DFT results

compound & symmetry & system & method & wavenumber of the lowest-lying optical phonon at the Brillouin zone centre (negative if imaginary) [cm^-1] \\
\hline
wurtzite AsIn & P6$_3$mc, hexagonal & - & vdW-DF3-opt2 & 36.57 \\
As$_2$Ga$_4$NSb & I$\bar{4}$2m, tetragonal & external pressure of 1.5 GPa & HSE06 & 83.08 \\